* O12 Tl6 U1 (space group R-3), temperature: 300: Boltzmann equation in PET-OMat, on a structure that the potential relaxed and DFT didn't isotropic average of the lattice thermal conductivity κl at 300 K from MLP-based BTE calculations 1.68 W/m·K, phonon thermal conductivity in the direction of highest conductivity at 300 K from Boltzmann transport calculations with an ML potential 2.02 W/m·K, lowest directional lattice thermal conductivity at 300 K from the Boltzmann transport equation with a machine-learning interatomic potential 1.52 W/m·K, anisotropy factor κ_lat(max)/κ_lat(min) at T = 300 K from the BTE with MLIP force constants 1.33, isotopically pure mean κL at 300 K (MLIP, BTE) 1.69 W/m·K, MLIP-BTE average phonon linewidth normalized by frequency at 300 K 6.5 %
* Eu1 N2 Ti1 (space group R-3m): r2SCAN meta-GGA net spin moment 0.00 μB per atom
* CuSc3SiS7 (space group P63): HSE06 hybrid DFT calculated band gap 2.56 eV
* CsSbO2 (space group C2/c): r2SCAN meta-GGA ΔHf -1.63 eV/atom